Crystal & Case & Theory & Remark & Result \\
\hline
amorphous HfO2 with 6.7 OH per nm² & reaction [C4H9S]* + HfCpCl3 → Cl* + [C4H9S]Hf(C5H5)Cl2 (HfCpCl3 = trichloro(cyclopentadienyl)hafnium) at a full inhibitor layer of butanethiol (bound by BuSH + OH* → C4H9S* + H2O; 3.3 per nm²), less one molecule per cell,, 1.19 nm² cell & rev-vdW-DF2//r2SCAN+rVV10 & not checked against measurements; one patch of a glass that a learned potential made & reaction energy (from the separated reactants to the separated products) 0.56 eV \\
pristine TiN(100) & reaction Mo(cht)(CO)3 → C10H7MoO3* + H* (by C-H scission, on the surface's metal atoms; Mo(cht)(CO)3 = tricarbonyl(cycloheptatriene)molybdenum) at a full inhibitor layer of trimethoxy(propyl)silane (bound by Si(nPr)(OMe)3 → SiC5H13O2* + CH3O*; 1.7 per nm²), less one molecule per cell,, 1.78 nm² cell & rev-vdW-DF2//r2SCAN+rVV10 & not checked against measurements; its electronic state is in doubt & reaction energy (from the separated reactants to the adsorbed products) -0.81 eV \\
bare Co(0001) & reaction HfCl4 → HfCl3* + Cl* at a full inhibitor layer of trimethoxy(propyl)silane (bound by Si(nPr)(OMe)3 → SiC6H15O3* + ½ H2; 1.4 per nm²), 1.47 nm² cell & optB88-vdW//r2SCAN+rVV10 & not checked against measurements & reaction energy (from the separated reactants to the adsorbed products) -1.52 eV \\
hydrogen-passivated Si0.5Ge0.5(100)-(2×1) surface with a single H on every dimer atom & reaction GeCl4 → GeCl3* + Cl*, 1.22 nm² cell & r2SCAN+rVV10 & not checked against measurements; one random arrangement of the alloy; other bonds change too & reaction energy (from the separated reactants to the adsorbed products) -0.65 eV \\
native oxide of molybdenum, modeled as amorphous MoO3 with 4.1 OH per nm² & reaction Ru(tmm)(CO)3 → Ru(tmm)(CO)2* + CO (Ru(tmm)(CO)3 = tricarbonyl(trimethylenemethane)ruthenium) at a full inhibitor layer of aniline (bound by aniline + OH* → C6H6N* + H2O; 2.7 per nm²), less one molecule per cell,, 1.46 nm² cell & HSE06-D3(BJ)//r2SCAN+rVV10 & not checked against measurements; a structure isn't fully relaxed; one patch of a glass that a learned potential made & reaction energy (from the separated reactants to the adsorbed products) 0.31 eV; reaction energy (from the separated reactants to the separated products) 0.57 eV \\
hydroxyl-covered wurtzite ZnO(0001) (bridging OH coverage 5.6 nm⁻²) & reaction [C6H6N]* + MoO2Cl2 → Cl* + [C6H6N]MoO2Cl at a full inhibitor layer of aniline (bound by aniline + OH* → C6H6N* + H2O; 4.9 per nm²), less one molecule per cell,, 1.44 nm² cell & r2SCAN+rVV10 & not checked against measurements; the polar slab has an unscreened field & reaction energy (from the separated reactants to the adsorbed products) -0.62 eV; reaction energy (from the separated reactants to the separated products) 0.10 eV \\
bare W(110) surface & reaction SiH3(NiPr2) → SiH2(NiPr2)* + H* (SiH3(NiPr2) = (diisopropylamino)silane) at a full inhibitor layer of aniline (bound by aniline → C6H6N* + ½ H2; 2.7 per nm²), 1.48 nm² cell & r2SCAN+rVV10 & not checked against measurements & reaction energy (from the separated reactants to the adsorbed products) -1.90 eV \\
theta-TaN(0001), NH-terminated, with NH filling all sites of the next N layer & reaction N-H* + MoO2Cl2 → N-MoOCl2(OH)*, 0.89 nm² cell & optB88-vdW//r2SCAN+rVV10 & not checked against measurements; a structure isn't fully relaxed; its electronic state is in doubt & reaction energy (from the separated reactants to the adsorbed products, with the surface annealed) -1.28 eV \\
bare Cu(110) surface & reaction Hf(NMe2)4 → Hf(NMe2)3* + NMe2* (Hf(NMe2)4 = tetrakis(dimethylamido)hafnium) at a full inhibitor layer of aniline (bound by aniline → C6H6N* + ½ H2; 3.7 per nm²), 1.08 nm² cell & optB88-vdW//r2SCAN+rVV10 & not checked against measurements & reaction energy (from the separated reactants to the adsorbed products) 0.43 eV \\
bare Ru(0001) surface & reaction Cu(hfac)2 → Cu(hfac)* + hfac* (Cu(hfac)2 = bis(hexafluoroacetylacetonato)copper), 1.57 nm² cell & RPBE//r2SCAN+rVV10 & not checked against measurements & reaction energy (from the separated reactants to the adsorbed products) 0.14 eV \\
amorphous Si3N4 surface with 4.3 NH2 nm⁻² and 4.3 NH nm⁻² & reaction N-H* + Ru(tmm)(CO)3 → N-Ru(CO)3(tmm·H)* (Ru(tmm)(CO)3 = tricarbonyl(trimethylenemethane)ruthenium) at a full inhibitor layer of phenol (bound by phenol → C6H5O* + H*; 1.7 per nm²), 1.16 nm² cell & rev-vdW-DF2//r2SCAN+rVV10 & not checked against measurements; its edge-sharing tetrahedra may be unusually reactive; one patch of a glass that a learned potential made; the slab has a lower form & reaction energy (from the separated reactants to the adsorbed products) 0.38 eV \\
a-SiO2 (4.1 OH/nm²) & reaction O-H* + Mn(iPr-amd)2 → O-Mn(iPr-amd)* + HiPr-amd (Mn(iPr-amd)2 = bis(N,N'-diisopropylacetamidinato)manganese), 1.45 nm² cell & optB88-vdW//r2SCAN+rVV10 & not checked against measurements; one patch of a glass that a learned potential made; the slab has a lower form & reaction energy (from the separated reactants to the adsorbed products) -2.60 eV; reaction energy (from the separated reactants to the separated products) -0.60 eV; reaction energy (from the separated reactants to the separated products, with the surface annealed) -0.88 eV; desorption energy of the gaseous product 1.99 eV \\